At the ωB97M-V//r²SCAN+rVV10 level, the reaction OH* + aniline → NHPh* + H2O (surface group's replacement) on α-cristobalite SiO2(101) with 4.9 single silanols per nm² (1.63 nm² cell) (remark: not checked against measurements) shows an activation energy (largest minimum-to-saddle rise) of 1.83 eV and a reverse barrier (largest rise from a minimum to a saddle) of 1.07 eV.